## VInO2 (R-3m, rhombohedral)
HISS results
magnetic moment per atom: 0.50 μ_B/atom

## CsCoS2 (Immm, orthorhombic)
r2SCAN meta-GGA results
magnetic moment per atom: 0.95 μ_B/atom